Simulation summary

PET-MAD-S 1.6 (machine-learned potential) gives trigonal Al1 As1 Ga2 N2 in P3m1, no. 156 a bulk modulus of 132 GPa. PBEsol gives monoclinic Cu1 K1 Mg1 Se2 in P2/c, no. 13 a bulk modulus of 20 GPa. MACE-MPA-0 (machine-learned potential) predicts that tetragonal Ba4 O10 Sn3 in I4/mmm, no. 139 has a bulk modulus of 116 GPa. SevenNet-0 (machine-learned potential) gives tetragonal Au1 Cu1 Hf2 Zr8 in I4/mmm, no. 139 a bulk modulus of 101 GPa. PBEsol gives rhombohedral Al3 O6 Sc1 in R-3, no. 148 a bulk modulus of 207 GPa. PBEsol gives rhombohedral Ge2 Hf1 N8 Si3 in R-3m, no. 166 a bulk modulus of 244 GPa. PBEsol predicts that orthorhombic C1 Hf1 N2 Ti2 in Imm2, no. 44 has a bulk modulus of 275 GPa. PET-OMat-S+D3(BJ) (machine-learned potential) gives ScAgSe2 in C2/m a bulk modulus of 52 GPa. r2SCAN predicts that orthorhombic Ag1 Cu1 Pt2 in Pmmm, no. 47 has a bulk modulus of 187 GPa. HSE06 predicts that tetragonal In1 W1 Zr2 in P4/mmm, no. 123 has a bulk modulus of 131 GPa. PBEsol gives triclinic Mg1 O8 Sb4 in P-1, no. 2 a bulk modulus of 78 GPa. PET-MAD-S 1.6+D3(BJ) (machine-learned potential) predicts that tetragonal As1 Ca2 N1 Sr1 in P4/mmm, no. 123 has a bulk modulus of 62 GPa. HSE06 gives tetragonal Hf4 Rh1 Zn1 in P4/mmm, no. 123 a bulk modulus of 130 GPa. PBEsol gives rutile germanium dioxide in P42/mnm, no. 136 a bulk modulus of 230 GPa. In the lab, GeO2 (P42/mnm) shows a bulk modulus of 259 GPa (tetragonal). PBEsol gives orthorhombic Al2 Ir6 Zn3 Zr1 in Immm, no. 71 a bulk modulus of 237 GPa. PET-OMat-S (machine-learned potential) predicts that orthorhombic ordered MgNi2As0.5P1.5 in Amm2, no. 38 has a bulk modulus of 122 GPa.